{"formula": "hcp ruthenium", "case": "(101̄0) slab, thickness t = 9.3 Å", "xc": "r²SCAN", "work function [eV]": 4.73, "expt.": "work function = 4.6 eV (single crystal, (10-10) face, recommended from several methods)"}
{"formula": "Ni2GeSi", "sg": "Pmm2", "case": "(110) surface, 9.1 Å film", "xc": "RPBE", "work function [eV]": 4.53}
{"formula": "tetragonal WMoN", "sg": "I4₁md", "case": "(110) slab, thickness t = 6.0 Å", "xc": "WC", "work function [eV]": 4.28}
{"formula": "IrMn", "sg": "P4/mmm", "case": "(110) surface, 9.2 Å film", "xc": "GGA-PBEsol", "remark": "doubtful", "work function [eV]": 5.01}
{"formula": "SnGeHf₂O₆", "case": "Nb_Hf defect in a sheet, 1 out of 6", "xc": "r²SCAN", "remark": "doubtful", "work function [eV]": 3.92}
{"formula": "NbW2S6", "case": "Cl substituting for S (next to 1 Nb and 2 W) in a sheet, 1 in 30", "xc": "GGA-PBEsol", "remark": "doubtful", "work function [eV]": 5.77}
{"formula": "VTaSe4", "sg": "Cmmm", "case": "(100) surface, 8.7 Å film", "xc": "GGA-PBEsol", "work function [eV]": 5.24}
{"formula": "orthorhombic WMoO₆", "sg": "Amm2", "case": "two-dimensional crystal, 3L", "xc": "rev-vdW-DF2", "remark": "doubtful", "work function [eV]": 8.91}